| formula | system | theory | remark | calculated gap of the thin slab with its surface states (before the step) [eV] | highest occupied level of the slab (before the step, relative to vacuum) [eV] | lowest unoccupied level of the slab (before the step, relative to vacuum) [eV] | calculated gap of the thin slab with its surface states (with the products adsorbed) [eV] |
|---|---|---|---|---|---|---|---|
| amorphous SiO2 with a surface OH density of 4.1 nm⁻² | etch step (*O)2SiF2 + FNO(g) → (*O)SiF3 + *ONO (FNO breaking the Si-O back bond; once the site has reacted with 1 HF), at the Si that starts bonded to F at 1.57, F at 1.58, O at 1.60 and O at 1.61 Å, whose 1.61 Å bond breaks, 1.45 nm² cell | HSE06-D3(BJ)//r2SCAN+rVV10 | one patch of a glass that a learned potential made; one site of one small amorphous model; the surface is metastable, as it has a lower form | 7.42 | -8.96 | -1.54 | 4.98 |